Q: What does RPBE//r2SCAN+rVV10 give for the etch step (*Si)2SiBr2 + H2O(g) → (*Si)SiBr2(OH) + *SiH (H2O breaking the Si-Si back bond; once the site has reacted with 1 Br2) on Br-terminated Si(100)-(2×1) (one Br per dimer atom) (1.18 nm² cell) (remark: r2SCAN+rVV10 missed its lab check on barriers; includes the strain of a crowded layer; one ligand starts as a bridge to another atom; other bonds change too)?
A: The E_act (adsorbed reactants → TS) is 0.90 eV, the transition-state energy minus the sum of the isolated reactant energies is 0.97 eV, the E_a,rev is 1.66 eV and the overall reaction barrier, taken as the greatest climb from any state to one after it is 0.97 eV.

Q: What does HSE06-D3(BJ)//r2SCAN+rVV10 give for the reaction Y-O-H* + LaCp3 → Y-O-La(C5H5)2* + CpH (next cycle's ligand exchange; following O-H* + YCp3 → O-Y(C5H5)2* + CpH and then O-Y(C5H5)2* + H2O → O-Y(C5H5)(OH)* + CpH and then O-Y(C5H5)(OH)* + H2O → O-Y(OH)2* + CpH; the grafted Y is bonded to three O and one OH of the surface) on (101)-oriented alpha-cristobalite SiO₂ with a silanol number of 4.9 OH/nm2 (all single silanols) (1.63 nm² cell) (remark: r2SCAN+rVV10 missed its lab check on barriers; a surface group had already gained or lost an atom, unlike in the equation; the starting fragment isn't quite the equation's)?
A: The E_act (adsorbed reactants → TS) is 1.25 eV, the energy of the activated complex with the isolated reactants taken as zero is -0.70 eV, the ΔE‡_rev (adsorbed products → TS) is 0.24 eV and the overall activation energy (maximum energy increase from any state to any later state, including desorption) is 1.70 eV.

Q: What does HSE06-D3(BJ)//r2SCAN+rVV10 with a ωB97M-V cluster correction give for the etch step (*Ge)2(*GeH)Ge(OH) + HF(g) → (*Ge)(*GeH)GeF(OH) + *GeH (HF breaking the Ge-Ge back bond) on Ge(100)-(2×1), with one H on each dimer atom (1.28 nm² cell) (remark: r2SCAN+rVV10 missed its lab check on barriers)?
A: The E_act (adsorbed reactants → TS) is 2.00 eV, the transition-state energy minus the sum of the isolated reactant energies is 1.41 eV and the E_a,rev is 1.32 eV.

Task: estimate the r2SCAN on r2SCAN+rVV10 geometries result for the reaction Si-O + H2S → Si-SH + H-O of one molecule with one Si-O bond in organosilicate glass (SiCOH) with one methyl group to each Si (modelled as Si22C22O33H66) (at the bond with the lowest transition state found) (remark: barely checked against measurements; the glass is a bond-switching model; probably about 0.2 eV too low, to judge by coupled cluster on molecules).
Answer: transition-state energy above the molecule's lowest state beside the bond 1.78 eV

Q: What does r2SCAN+rVV10 give for the ligand transfer F* + SiCl4 → Cl* + SiFCl3, which hands Cl to a top Al atom (originally bonded to 5 F) on α-AlF3(11-20) (1.39 nm² cell) (remark: this method missed its lab check on barriers)?
A: The E(TS) − E(adsorbed state) is 0.31 eV, the relative energy of the transition state, with the separated reactants as zero is -0.48 eV and the barrier for the reverse step, starting from the adsorbed products is 0.39 eV.

Task: estimate the RPBE//r2SCAN+rVV10 result for the reaction OH* + tBuOH → OtBu* + H2O (surface group's replacement) on hydroxylated m-HfO₂(1̄11) slab carrying 2.3 terminal OH and 2.3 bridging OH groups per square nanometre (1.31 nm² cell) (remark: not checked against measurements; a lower path may exist; the barrier may be largely the molecule's release from another site).
Answer: E_act (adsorbed reactants → TS) 0.45 eV, energy of the activated complex with the isolated reactants taken as zero 0.27 eV, ΔE‡_rev (adsorbed products → TS) 0.04 eV and overall activation energy (maximum energy increase from any state to any later state, including desorption) 0.50 eV

Q: What does HSE06-D3(BJ)//r2SCAN+rVV10 give for the reaction O-H* + SiMe2(OMe)2 → O-SiMe2(OMe)* + MeOH (first ligand exchange) on hydroxylated α-Al₂O₃ (0001) with a bridging OH density of 15.3 nm⁻² (1.37 nm² cell) (remark: r2SCAN+rVV10 missed its lab check on barriers; a higher saddle may lie on the way)?
A: The E_act (adsorbed reactants → TS) is 1.39 eV, the energy of the activated complex with the isolated reactants taken as zero is 0.49 eV, the ΔE‡_rev (adsorbed products → TS) is 1.45 eV and the overall activation energy (maximum energy increase from any state to any later state, including desorption) is 1.39 eV.

Task: estimate the PBE0-D3(BJ) on r2SCAN+rVV10 geometries result for the reaction Si-O + H2 → Si-H + H-O of one molecule with one Si-O bond in non-crystalline La₂Si₂O₇ (at one 1.61 Å bond picked as typical, with the attacked Si bonded to 4 O, and the leaving O to 1 Si and 2 La at angles of 100° and 143° to the bond) (remark: barely checked against measurements; a learned potential made the glass; probably about 0.2 eV too low, to judge by coupled cluster on molecules; the search is unsure in glasses with a metal; includes the molecule's move from another atom, where it may react more easily; the attacked bond doesn't fully break).
Answer: transition-state energy above the molecule's lowest state beside the bond 1.77 eV